Computed values

| compound | symmetry | case | functional | remark | specific surface energy (at mid-range chemical potentials) [J/m²] |
|---|---|---|---|---|---|
| (210)-oriented cobalt disilicide surface | Fm-3m | outer planes as cut: Co/Si2/Co/Si2 at depths of 0.0/0.6/1.2/1.8 Å | r2SCAN+rVV10//rev-vdW-DF2 | not checked against measurements | 2.83 |